DFT results

* Cu3S2TaTe2 (space group Cmm2), uniaxial strain ∥ [010]: -3%: HISS+SOC calculated band gap 2.03 eV
* AuBa2Cu (space group R3m), uniaxial strain ∥ [1-100]: -2.4%: HSEsol calculated band gap 0.00 eV
* GaIrS (space group Pmn21): TASK calculated band gap 0.97 eV
* Ga2S3Te2 (space group C2/m): r²SCAN+D3(BJ) calculated band gap 0.79 eV